Simulation summary

* C12H11Cl3CoN6 [#2], at 1 GPa: OFR2 net magnetization 0.09 μB/atom
* SnAs2O7 [P63/m]: r²SCAN ΔHf -1.46 eV/atom